| Compound | Space group | Case | Method | Remark | Result |
|---|---|---|---|---|---|
| InSnSb(11$\bar{2}$0) | R3m, no. 160 | film thickness 8.5 Å | r2SCAN meta-GGA | - | average DOS within approximately ±0.2 eV of the Fermi level 0.237 states/eV per atom |
| Y$_{3}$Si(010) | Pnma, no. 62 | film thickness 4.5 Å | r2SCAN meta-GGA | - | average DOS within approximately ±0.2 eV of the Fermi level 1.412 states/eV per atom |
| Mg$_{2}$Zr$_{2}$Zn | - | slab model of the (001) surface, ~10 Å thick, indexed on the ordered crystal's axes, outermost Mg replaced by Cd | optB88-vdW | - | average DOS within approximately ±0.2 eV of the Fermi level 0.685 states/eV per atom |
| Ru$_{2}$Pt$_{3}$(10$\bar{1}$1) | R$\bar{3}$m, no. 166 | film thickness 9.4 Å | r2SCAN meta-GGA | - | average DOS within approximately ±0.2 eV of the Fermi level 1.268 states/eV per atom |
| DyHg | Pm-3m | (110) surface, 5.2 Å film | LDA (VWN) | - | average DOS within approximately ±0.2 eV of the Fermi level 9.233 states/eV per atom; near-E$_{F}$ spin polarization -89.26 %; maximum atom-resolved spin moment 4.525 μ_B |
| YRuCo2Ga4 | R-3m | (10-10) surface, 3.5 Å film | DFT-LDA | - | average DOS within approximately ±0.2 eV of the Fermi level 0.980 states/eV per atom; near-E$_{F}$ spin polarization -37.61 %; maximum atom-resolved spin moment 1.054 μ_B |
| Zn$_{3}$Al(110) | P4/mmm, no. 123 | film thickness 9.8 Å | DFT (PBEsol) | - | average DOS within approximately ±0.2 eV of the Fermi level 0.408 states/eV per atom |
| CrTiHfN$_{3}$(11$\bar{2}$0) | P3m1, no. 156 | film thickness 7.7 Å | HSE06 hybrid DFT | not the ground state; doubtful: the cells may be in different spin or electronic states, so their differences needn't come from the stated change | average DOS within approximately ±0.2 eV of the Fermi level 0.156 states/eV per atom; near-E$_{F}$ spin polarization -34.56 % |